With r2SCAN-L, we obtain for barium vanadium oxide (Ba₅V₅O₁₄) (No. 164) a net spin moment of 0.29 μB per atom.
Calculations on NiPd2 (C2/m) (at 16 GPa) with WC yield a net spin moment of 0.44 μB per atom.
Calculations on Ru₃RhCo₃ intermetallic (No. 160) with r2SCAN yield a net spin moment of 0.98 μB per atom.
With LDA, we obtain for La2FeO4 (I4/mmm) a net spin moment of 0.40 μB per atom.